* ordered Ge0.5Si0.5O2 in P6_3, 9 GPa: GGA-PBE theoretical minimum direct band gap 4.640 eV
* 4H-gallium nitride, initial structure: P63mc: DFT-LDA theoretical E_gap 1.28 eV; vs experimental value: GaN (wurtzite, P63mc): band gap = 3.39 eV (298 K)